## interfacial Sc in the Cu(111)/Si3N4(0001) coincidence interface (beta polymorph of Si3N4), one solute atom per 0.50 nm², with Si3N4 strained -0.3% and -0.3% to fit a 9:1 surface-cell match at 0° rotation
RPBE results
remark: the same calculation in r2SCAN missed its lab check; an idealized interface, with no sites tried inside the Si3N4; the conductor would break within itself first; the fracture surfaces are metastable
solute-induced change in the work of separation per solute atom in the Rice-Wang model, solute on the Cu side after fracture (negative = embrittling): 1.14 eV

## interstitial B at the coincidence interface of Si-terminated CoSi2(111) with β-Si3N4(0001), one solute atom per 0.49 nm², with Si3N4 strained -1.2% and -1.2% to fit a 4:1 surface-cell match at 0° rotation
RPBE results
remark: the same calculation in r2SCAN missed its lab check; an idealized interface, with no sites tried inside the Si3N4; it's nearly two separate defects in one place; depends on the coverage, as the cell is narrow; the fracture surfaces are metastable
Rice-Wang change in work of separation per solute atom, solute on the CoSi2 fracture surface (negative if embrittling): -0.31 eV

## germanium atom replacing ruthenium at the Σ3 [1-10](111) symmetric tilt grain boundary in RuAl of CsCl type, areal solute density 1/0.62 nm⁻²
RPBE results
remark: not checked against measurements; may depend strongly on the coverage; the fracture surfaces are metastable
solute-induced change in the work of separation per solute atom in the Rice-Wang model, lowest-energy site on either fracture surface (negative = embrittling): -2.42 eV

## Ga at the coincidence interface of Cu(111) with Ti-terminated TiN(111), one solute atom per 0.66 nm², matched at 4:3 surface cells, rotated by 30°, TiN strained by -2.4% and -2.4%
RPBE results
remark: the same calculation in r2SCAN missed its lab check; an idealized interface, with no sites tried inside the TiN; the conductor would break within itself first
Rice-Wang change in work of separation per solute atom, solute on the TiN fracture surface (negative if embrittling): 0.13 eV

## Ti at the Cu(111)/W(110) coincidence interface, areal solute density 1/1.11 nm⁻², commensurate 10:8 surface cells, θ = 5.3°, ε(W) = -0.3%, -2.3%
RPBE results
remark: the same calculation in r2SCAN missed its lab check; an idealized interface, with no sites tried inside the W; the conductor would break within itself first
solute-induced change in the work of separation per solute atom in the Rice-Wang model, solute on the Cu side after fracture (negative = embrittling): 0.48 eV

## Ar at the coincidence-site-lattice (CSL) interface of Cu(111) and trigonal Ta2N(0001) with Ta termination, one solute atom per 0.72 nm², with Ta2N strained -1.2% and -1.2% to fit a 13:9 surface-cell match at 13.9° rotation
DFT (PBEsol) results
remark: the same calculation in r2SCAN missed its lab check; an idealized interface, with no sites tried inside the Ta2N; the conductor would break within itself first
solute-induced change in the work of separation per solute atom in the Rice-Wang model, solute on the Cu side after fracture (negative = embrittling): -5.48 eV

## Ti substituting for Si at the coincidence interface of Si-terminated CoSi2(111) with Ti(0001), areal solute density 1/0.86 nm⁻², commensurate 7:12 surface cells, θ = 10.9°, ε(Ti) = -2.2%, -2.2%
RPBE results
remark: the same calculation in r2SCAN missed its lab check; an idealized interface, with no sites tried inside the Ti; the partner has distorted; the fracture surfaces are metastable; the interface was relaxed in a higher electronic state; the conductor would break within itself first
Rice-Wang change in work of separation per solute atom, solute on the CoSi2 fracture surface (negative if embrittling): 0.08 eV

## Ti at the Σ3 (112)[1-10] symmetric tilt grain boundary in fcc Ir, one solute atom per 0.72 nm²
r2SCAN meta-GGA results
remark: only its sign was checked against measurements
solute-induced change in the work of separation per solute atom in the Rice-Wang model, lowest-energy site on either fracture surface (negative = embrittling): -0.40 eV
change in work of separation per area, solute in the most favourable surface site on either side of the fracture: -0.09 J/m^2

## Si at a Hf site in the (011) twin boundary of the monoclinic HfO2 polymorph, charge state q = 0, one solute per 1.13 nm² of boundary
HSE06 hybrid DFT results
remark: not checked against measurements; the cut leaves faces that lie above the crystal's plain ones
solute-induced change in the work of separation per solute atom in the Rice-Wang model, lowest-energy site on either fracture surface (negative = embrittling): -0.15 eV

## Mn at the Rh(111)/Ti(0001) coincidence interface, areal solute density 1/1.00 nm⁻², commensurate 16:13 surface cells, θ = 13.9°, ε(Ti) = 1.6%, 1.6%
DFT (PBEsol) results
remark: the same calculation in r2SCAN missed its lab check; an idealized interface, with no sites tried inside the Ti; the conductor would break within itself first
solute-induced change in the work of separation per solute atom in the Rice-Wang model, solute on the Rh side after fracture (negative = embrittling): -0.05 eV

## interfacial Ru in the Ir(111)/Si3N4(0001) coincidence interface (beta polymorph of Si3N4), one solute atom per 1.60 nm², with Si3N4 strained 3.2% and 3.2% to fit a 25:3 surface-cell match at 30° rotation
r2SCAN meta-GGA results
remark: this method missed its lab check; an idealized interface, with no sites tried inside the Si3N4; the fracture surfaces are metastable; includes a transfer of charge that parted faces wouldn't have
Rice-Wang change in work of separation per solute atom, solute on the Si3N4 fracture surface (negative if embrittling): 1.80 eV
ΔW_sep/A, solute on the Si3N4 fracture surface: 0.18 J/m^2

## Cu (fcc) sigma-3 (112)[1-10] symmetric tilt grain boundary containing W, areal solute density 1/0.63 nm⁻²
r2SCAN meta-GGA results
remark: only its sign was checked against measurements
change in ideal work of separation per segregant atom, Rice-Wang thermodynamic model, segregant remaining at its as-fractured site (negative if embrittling): 0.82 eV
segregation-induced change in ideal work of fracture per unit area, solute staying at its as-cleaved site: 0.21 J/m^2

## substitutional C on an Si site at the coincidence interface between tetragonal MoSi2(110) and Ru(0001), areal solute density 1/1.24 nm⁻², commensurate 7:19 surface cells, θ = 4.2°, ε(Ru) = 1.6%, 1.3%
DFT (PBEsol) results
remark: the same calculation in r2SCAN missed its lab check; an idealized interface, with no sites tried inside the Ru; the conductor would break within itself first
Rice-Wang change in work of separation per solute atom, solute on the MoSi2 fracture surface (negative if embrittling): 0.00 eV

## C at the Ir(111)/TiN(001) coincidence interface, one solute atom per 1.02 nm², with TiN strained 3.6% and 0.3% to fit a 16:11 surface-cell match at 4.3° rotation
DFT (PBEsol) results
remark: the same calculation in r2SCAN missed its lab check; an idealized interface, with no sites tried inside the TiN
solute-induced change in the work of separation per solute atom in the Rice-Wang model, solute on the Ir side after fracture (negative = embrittling): 0.38 eV

## Ga-decorated Mo(110)–bcc Ta(110) coincidence interface, areal solute density 1/0.63 nm⁻², commensurate 9:8 surface cells, θ = 19.5°, ε(Ta) = 1.1%, 1.1%
DFT (PBEsol) results
remark: the same calculation in r2SCAN missed its lab check; an idealized interface, with no sites tried inside the Ta; an atom of the conductor has entered the other material
solute-induced change in the work of separation per solute atom in the Rice-Wang model, solute on the Ta side after fracture (negative = embrittling): -1.16 eV

## nickel at the coincidence interface joining Mo(110) to a graphene bilayer, one solute atom in 1.12 nm², cells matched 16:22 at the surfaces, in-plane twist 6.2°, graphene strains -0.1% and -2.6%
r2SCAN+rVV10 results
remark: the same calculation in r2SCAN missed its lab check; an idealized interface, with no sites tried inside the graphene
solute-induced change in the work of separation per solute atom in the Rice-Wang model, solute on the Mo side after fracture (negative = embrittling): 0.16 eV
Δ(2γ_int), solute on the Mo fracture surface: 0.02 J/m^2

## substitutional P on a Si site at the C54 TiSi2(001)/bilayer graphene coincidence interface, 0.59 nm² per solute atom, 1:4 surface-cell supercell match, 0.1° in-plane twist, strain of -2.8% and -3.4% applied to graphene, a < b < c
rev-vdW-DF2 results
remark: the same calculation in r2SCAN missed its lab check; an idealized interface, with no sites tried inside the graphene; the fracture surfaces are metastable
Rice-Wang change in work of separation per solute atom, solute on the TiSi2 fracture surface (negative if embrittling): 0.11 eV

## interstitial H at the Σ5 (310)[001] symmetric tilt grain boundary in fluorite NiSi2, one solute atom per 0.92 nm²
DFT (PBEsol) results
remark: not checked against measurements; the fracture surfaces are metastable; the cut leaves faces that lie above the crystal's plain ones
solute-induced change in the work of separation per solute atom in the Rice-Wang model, lowest-energy site on either fracture surface (negative = embrittling): -1.06 eV

## Ta substituting for Ir at the Σ3 (112)[1-10] symmetric tilt grain boundary in CsCl-type IrAl, one solute atom per 0.88 nm²
RPBE results
remark: not checked against measurements
solute-induced change in the work of separation per solute atom in the Rice-Wang model, lowest-energy site on either fracture surface (negative = embrittling): -0.41 eV

## Cl replacing Si at the N-terminated wurtzite AlN(000-1)/C54 TiSi2(001) coincidence interface, one solute per 0.79 nm² of interface, 4:9 surface-cell match, rotation angle 0.1°, AlN under 2.5% and 1.9% in-plane strain, a shortest, c longest
r2SCAN meta-GGA results
remark: this method missed its lab check; an idealized interface, with no sites tried inside the AlN; may depend strongly on the coverage; the conductor would break within itself first; the fracture surfaces are metastable; includes a transfer of charge that parted faces wouldn't have
Rice-Wang change in work of separation per solute atom, solute on the AlN fracture surface (negative if embrittling): -0.22 eV
ΔW_sep/A, solute on the AlN fracture surface: -0.04 J/m^2

## In solute at the Σ13 (431)/[-111] symmetrical tilt grain boundary of bcc Mo, areal solute density 1/1.01 nm⁻²
r2SCAN meta-GGA results
remark: only its sign was checked against measurements
solute-induced change in the work of separation per solute atom in the Rice-Wang model, lowest-energy site on either fracture surface (negative = embrittling): -1.67 eV
change in work of separation per area, solute in the most favourable surface site on either side of the fracture: -0.26 J/m^2

## Pt in hcp Ru at the symmetric tilt grain boundary with boundary plane (11-22) and rotation axis [1-100], areal solute density 1/0.95 nm⁻²
RPBE results
remark: only its sign in r2SCAN was checked against measurements
solute-induced change in the work of separation per solute atom in the Rice-Wang model, lowest-energy site on either fracture surface (negative = embrittling): -0.71 eV

## interstitial N at the coincidence interface of tetragonal MoSi2(110) with β-Si3N4(0001), one solute atom per 0.53 nm², with Si3N4 strained 3.1% and 2.8% to fit a 3:1 surface-cell match at 29.9° rotation
DFT (PBEsol) results
remark: the same calculation in r2SCAN missed its lab check; an idealized interface, with no sites tried inside the Si3N4; the fracture surfaces are metastable
Rice-Wang change in work of separation per solute atom, solute on the MoSi2 fracture surface (negative if embrittling): -0.05 eV

## interstitial C at the coincidence interface of Si-terminated CoSi2(111) with bcc Ta(110), one solute atom per 1.22 nm², matched at 5:8 surface cells, rotated by 24.7°, Ta strained by 0.5% and -1.5%
DFT (PBEsol) results
remark: the same calculation in r2SCAN missed its lab check; an idealized interface, with no sites tried inside the Ta; it's nearly two separate defects in one place; on the faces it's nearly two separate defects; the conductor would break within itself first
Rice-Wang change in work of separation per solute atom, solute on the CoSi2 fracture surface (negative if embrittling): 1.71 eV

## Cu-segregated Mo(110)/3C-SiC(111) coincidence interface, Si-terminated, one solute atom per 0.84 nm², with SiC strained 2.3% and 0.2% to fit a 6:5 surface-cell match at 19.5° rotation
r2SCAN meta-GGA results
remark: this method missed its lab check; an idealized interface, with no sites tried inside the SiC; includes a transfer of charge that parted faces wouldn't have
Rice-Wang change in work of separation per solute atom, solute on the SiC fracture surface (negative if embrittling): -0.19 eV
ΔW_sep/A, solute on the SiC fracture surface: -0.04 J/m^2

## Mn occupying Ru sites at the coincidence-lattice interface of RuAl(110) against N-terminated TiN(111), one solute atom per 1.64 nm², with TiN strained 1.7% and -1.2% to fit a 13:21 surface-cell match at 11.3° rotation
DFT (PBEsol) results
remark: the same calculation in r2SCAN missed its lab check; an idealized interface, with no sites tried inside the TiN
Rice-Wang change in work of separation per solute atom, solute on the TiN fracture surface (negative if embrittling): -0.34 eV

## interstitial O at the coincidence interface of C54 TiSi2(001) with bcc Ta(110), interfacial solute concentration 1 atom per 1.18 nm², surface meshes matched 6:15, azimuthal rotation 10.7°, epitaxial strains in Ta of 1.6% and 0.2%, Miller indices for a < b < c
DFT (PBEsol) results
remark: the same calculation in r2SCAN missed its lab check; an idealized interface, with no sites tried inside the Ta; the conductor would break within itself first
solute-induced change in the work of separation per solute atom in the Rice-Wang model, solute on the Ta side after fracture (negative = embrittling): -1.21 eV

## Mo segregated to the coincidence interface between W(001) and TiN(001), one solute atom per 0.80 nm², with TiN strained -0.2% and -0.2% to fit a 8:9 surface-cell match at 45° rotation
r2SCAN meta-GGA results
remark: this method missed its lab check; an idealized interface, with no sites tried inside the TiN
solute-induced change in the work of separation per solute atom in the Rice-Wang model, solute on the W side after fracture (negative = embrittling): -0.38 eV
Δ(2γ_int), solute on the W fracture surface: -0.08 J/m^2

## Mo substitution for Ti at the (131) TB of C54 TiSi2, 1 solute atom per 0.73 nm², axes chosen with a < b < c
RPBE results
remark: not checked against measurements
change in ideal work of separation per segregant atom, Rice-Wang thermodynamic model, segregant remaining at its as-fractured site (negative if embrittling): 0.36 eV

## Ta at the coincidence interface of Mo(110) with Ti(0001), one solute atom per 1.05 nm², matched at 15:14 surface cells, rotated by 0.4°, Ti strained by 1.4% and -0.6%
RPBE results
remark: the same calculation in r2SCAN missed its lab check; an idealized interface, with no sites tried inside the Ti; the partner has distorted; the host has moments that may be an artifact
solute-induced change in the work of separation per solute atom in the Rice-Wang model, solute on the Ti side after fracture (negative = embrittling): 2.27 eV

## Mo_Ni substitutional defect at the NiAl(110)/Ru(0001) coincidence-lattice interface, areal solute density 1/0.93 nm⁻², commensurate 8:15 surface cells, θ = 30°, ε(Ru) = -0.2%, -2.2%
RPBE results
remark: the same calculation in r2SCAN missed its lab check; an idealized interface, with no sites tried inside the Ru; the conductor would break within itself first
solute-induced change in the work of separation per solute atom in the Rice-Wang model, solute on the Ru side after fracture (negative = embrittling): 1.09 eV

## Sn segregant at the Ta-terminated Rh(111)/WC-type TaN(0001) coincidence interface, one solute atom per 1.00 nm², with TaN strained 1.5% and 1.5% to fit a 16:13 surface-cell match at 13.9° rotation
r2SCAN meta-GGA results
remark: this method missed its lab check; an idealized interface, with no sites tried inside the TaN; the host has moments that may be an artifact; the conductor would break within itself first
solute-induced change in the work of separation per solute atom in the Rice-Wang model, solute on the Rh side after fracture (negative = embrittling): -1.20 eV
Δ(2γ_int), solute on the Rh fracture surface: -0.19 J/m^2